Computed values

Within r2SCAN, the C-C pair (C(i)–C(i)) in cubic C (space group Fd-3m, No. 227) (charge 0) (remark: such values missed their lab check) is found to have a C 1s BE(defective) − BE(pristine), initial state only, single atom, higher-valued of 2 kinds of site at 1.8 Å from the defect centre of 0.17 eV, an initial-state C 1s ΔBE referenced to the defect-free host (1 atom, distance to defect center 2.3 Å, algebraic minimum over 2 nonequivalent sites at that distance) of -0.78 eV, a C 1s BE(defective) − BE(pristine), initial state only, single atom, higher-valued of 2 kinds of site at 2.3 Å from the defect centre of 0.20 eV, a C 1s EB(defective) − EB(pristine) in the initial-state picture for an atom 2.5 Å from the defect centre of -0.69 eV, an initial-state C 1s ΔBE referenced to the defect-free host (1 atom, distance to defect center 2.6 Å, algebraic minimum over 2 nonequivalent sites at that distance) of -0.17 eV and a C 1s BE(defective) − BE(pristine), initial state only, single atom, higher-valued of 2 kinds of site at 2.6 Å from the defect centre of 0.40 eV.
An Y substitutional on Si in 4H-CSi (4H polytype, charge -1, on the Si site with 4 C at 1.88 to 1.89 Å) was studied in r2SCAN (remark: such values missed their lab check), where its C 1s BE(defective) − BE(pristine), initial state only, 3-atom mean for the lower-valued of 2 kinds of site at 2.2 Å from the defect centre equals -1.49 eV, its C 1s BE(defective) − BE(pristine), initial state only, single atom, higher-valued of 2 kinds of site at 2.2 Å from the defect centre equals -1.41 eV and its C 1s EB(defective) − EB(pristine) in the initial-state picture for an atom 3.0 Å from the defect centre equals -0.04 eV.